Calculated properties

r2SCAN run on tetragonal Ta5VMo4 (P4/mmm, #123), (110) face, 4.5 Å film finished: avg. NN distance rNN = 2.600 angstrom, vertical distance between the film's topmost and bottommost nuclei = 2.164 angstrom, minimum nearest-neighbour distance = 2.512 angstrom
LDA run on orthorhombic Ca2AuN (Cmcm, #63), (110) face, 3.4 Å film finished: calculated Eg (direct) = 0.727 eV